Simulation summary

Within r2SCAN meta-GGA, SrNaSb (#189) is found to have a density of 4.03 g/cm³, an energy above competing phases of -76 meV/atom and a cohesive energy of 2.84 eV/atom. Within DFT (PBE), IrLaC (#198) is found to have a volume of 17.0 Å³/atom. Within r2SCAN meta-GGA, MnEuO₂ (#123) is found to have a calculated band gap of 0.00 eV. K2TlAc3Se6 (C2/m) was studied in DD-r²SCANH with spin-orbit coupling, where its excess of the least direct gap over the band gap by DD-r2SCANH equals 0.28 eV. ordered In₀.₂₅Al₀.₇₅P (#6) was studied in HSE06 hybrid DFT, where its calculated least direct gap equals 2.46 eV, its density equals 3.06 g/cm³ and its energy above competing phases equals 19 meV/atom. CaBa₂Cl₆ (#14) was studied in r²SCAN+rVV10, where its volume equals 29.1 Å³/atom. Fe₄KO₇ (#149) was studied in r2SCAN meta-GGA, where its energy of formation equals -1.68 eV/atom. ReNiY₂O₆ (#14) was studied in r2SCAN meta-GGA, where its net moment equals 0.10 μB/atom.